| Formula | Space group | Theory | Result |
|---|---|---|---|
| GaO3Sc | P63/mmc | DFT (r2SCAN) | O 2p electron count per atom (filled states) 5.0; centroid of the occupied O 2p PDOS (E_VBM = 0) -2.24 eV |
| O14P4Sn3 | P-1 | r2SCAN+rVV10 | Sn 5s electron count per atom (filled states) 1.3; centroid of the occupied Sn 5s PDOS (E_VBM = 0) -3.94 eV; Sn 5p electron count per atom (filled states) 1.0; centroid of the occupied Sn 5p PDOS (E_VBM = 0) -4.69 eV; P 3p electron count per atom (filled states) 1.1; centroid of the occupied P 3p PDOS (E_VBM = 0) -6.47 eV |
| Al2Cl8GaRb | R-3 | r2SCAN+rVV10 | Cl 3p electron count per atom (filled states) 5.5; centroid of the occupied Cl 3p PDOS (E_VBM = 0) -2.16 eV |
| Sr4GaBi4 | P42/nmc | r2SCAN+rVV10 | Ga 4s electron count per atom (filled states) 1.2; occupied Ga 4s band center relative to the Fermi level -6.55 eV; Ga 4p electron count per atom (filled states) 2.2; Bi 6s electron count per atom (filled states) 1.8; occupied Bi 6s band center relative to the Fermi level -10.13 eV; Bi 6p electron count per atom (filled states) 4.4 |
| As4La2ScZr | P2/m | DFT (r2SCAN) | La 5d electron count per atom (filled states) 2.1; La 4f electron count per atom (filled states) 0.2; occupied La 4f band center relative to the Fermi level -2.02 eV; Sc 3d electron count per atom (filled states) 1.7; occupied Sc 3d band center relative to the Fermi level -2.52 eV; Zr 4d electron count per atom (filled states) 2.8 |
| HSSeTa | R3m | r2SCAN+rVV10 | Ta 5d electron count per atom (filled states) 3.8; H 1s electron count per atom (filled states) 1.0; centroid of the occupied H 1s PDOS (E_VBM = 0) -6.30 eV; Se 4p electron count per atom (filled states) 4.3; centroid of the occupied Se 4p PDOS (E_VBM = 0) -2.53 eV; S 3p electron count per atom (filled states) 4.4 |
| Cu2S2Se2SiZn | C2 | DFT (r2SCAN) | Cu 3d electron count per atom (filled states) 9.8; centroid of the occupied Cu 3d PDOS (E_VBM = 0) -1.88 eV; Zn 3d electron count per atom (filled states) 10; centroid of the occupied Zn 3d PDOS (E_VBM = 0) -7.52 eV; Si 3p electron count per atom (filled states) 2.2; Se 4p electron count per atom (filled states) 4.8 |
| Au3Ca2InZn4 | P-4m2 | DFT (r2SCAN) | In 5p electron count per atom (filled states) 3.1; occupied In 5p band center relative to the Fermi level -2.98 eV |
| Co2Ni5Pt2 | C2/m | DFT (r2SCAN) | Co 3d electron count per atom (filled states) 7.7; occupied Co 3d band center relative to the Fermi level -2.87 eV; Ni 3d electron count per atom (filled states) 8.8; occupied Ni 3d band center relative to the Fermi level -2.27 eV; Pt 5d electron count per atom (filled states) 9.0; occupied Pt 5d band center relative to the Fermi level -4.05 eV |
| BCCl2NSr3 | Pnma | DFT (r2SCAN) | Cl 3p electron count per atom (filled states) 5.8; centroid of the occupied Cl 3p PDOS (E_VBM = 0) -4.66 eV |
| Pd2Si2U | I4/mmm | DFT (r2SCAN) | U 6d electron count per atom (filled states) 2.7; occupied U 6d band center relative to the Fermi level -2.97 eV; U 5f electron count per atom (filled states) 2.9; occupied U 5f band center relative to the Fermi level -0.46 eV; Pd 4d electron count per atom (filled states) 9.2; occupied Pd 4d band center relative to the Fermi level -3.80 eV |
| Cl6MnNa3 | P21/c | r2SCAN+U | Mn 3d electron count per atom (filled states) 5.0; centroid of the occupied Mn 3d PDOS (E_VBM = 0) -3.74 eV; Cl 3p electron count per atom (filled states) 5.6; centroid of the occupied Cl 3p PDOS (E_VBM = 0) -1.81 eV |
| CuNi | I41/amd | DFT (r2SCAN) | Ni 3d electron count per atom (filled states) 8.9; occupied Ni 3d band center relative to the Fermi level -1.82 eV; Cu 3d electron count per atom (filled states) 9.8; occupied Cu 3d band center relative to the Fermi level -3.07 eV |
| AlPd4V | P4/mmm | DFT (r2SCAN) | V 3d electron count per atom (filled states) 3.7; occupied V 3d band center relative to the Fermi level -1.73 eV; Pd 4d electron count per atom (filled states) 9.3; occupied Pd 4d band center relative to the Fermi level -3.27 eV; Al 3p electron count per atom (filled states) 2.1; occupied Al 3p band center relative to the Fermi level -4.46 eV |
| O12Tm6U | R-3 | DFT (r2SCAN) | Tm 5d electron count per atom (filled states) 1.2; centroid of the occupied Tm 5d PDOS (E_VBM = 0) -2.29 eV; U 6d electron count per atom (filled states) 1.7; centroid of the occupied U 6d PDOS (E_VBM = 0) -3.51 eV; U 5f electron count per atom (filled states) 2.4; centroid of the occupied U 5f PDOS (E_VBM = 0) -1.97 eV |
| ScHf4C3N2 | R-3m | DFT (r2SCAN) | N 2p electron count per atom (filled states) 4.2; occupied N 2p band center relative to the Fermi level -4.48 eV |